| crystal | symmetry | system | theory | theoretical direct band gap [eV] |
|---|---|---|---|---|
| Ge$_{2}$N$_{2}$O | Cmc2$_{1}$ | under uniaxial strain of +1.2% in the [001] direction | GLLB-SC | 4.436 |
| Mg$_{5}$CdO$_{6}$ | Cm | - | DFT-r2SCAN | 2.922 |
| Y2TaNbO8 | C2 | -0.75% biaxial strain in the (100) plane | DFT-PBEsol | 3.821 |
| YScSi$_{2}$O$_{7}$ | C2 | +2.4% biaxial strain parallel to (001) | r²SCAN+D3(BJ)-ATM | 5.206 |